Computed values

compound; space group; functional; result
CaLa2VO6; P21/c; r2SCAN+U shifted to the HSE06 gap; "refractive index extrapolated to infinite wavelength 2.09; high-frequency dielectric constant ε∞ 4.36; refractive index at a wavelength of 589 nm 2.14; birefringence Δn at long wavelengths 0.091; birefringence at 589 nm 0.102; Abbe number (νd) 24"
rhombohedral Li3TeS3Br; R3m; r2SCAN meta-GGA; "Vzz at the S nucleus 21.7 ×10²¹ V/m²; S-site field-gradient asymmetry parameter 0.08; S quadrupolar coupling constant CQ (absolute value) 36.4 MHz; frequency of the uppermost S NQR line 18.2 MHz; Vzz at the Br nucleus -4.45 ×10²¹ V/m²; Br-site field-gradient asymmetry parameter 0.00"
hexagonal intermetallic SrZn2Ga3; P6/mmm; r2SCAN meta-GGA; "Zn quadrupolar coupling constant CQ (absolute value) 10.5 MHz; frequency of the uppermost Zn NQR line 3.16 MHz; Vzz at the Ga nucleus 2.69 ×10²¹ V/m²; Ga-site field-gradient asymmetry parameter 0.90; Ga quadrupolar coupling constant CQ (absolute value) 11.1 MHz; frequency of the uppermost Ga NQR line 6.25 MHz"
trigonal CoPd2Te6 (cobalt palladium telluride); P-31m; r2SCAN+rVV10; "elastic stiffness constant C11 134 GPa; elastic stiffness constant C12 54.4 GPa; elastic stiffness constant C13 37.5 GPa; elastic stiffness constant C33 69.9 GPa; elastic stiffness constant C44 25.6 GPa; elastic stiffness constant C15 9.5 GPa"